Crystal & Symmetry & System & Method & Remark & m$_e$* [mₑ] & experiment \\
\hline
wurtzite CdS & No. 186 & - & DFT-LDA & - & 0.10 & electron mass 0.2 m_e (0 K) \\
Li$_2$TaNbO$_6$ & No. 146 & uniaxial strain ∥ [0001]: -0.8% & DFT (PBEsol) & doubtful & 1.34 & - \\
Tl$_4$Au$_6$S$_5$ & No. 157 & - & DFT (PBE) & - & 0.29 & - \\
InY3Al2N6 & P3m1 & - & rSCAN & - & 0.21 & - \\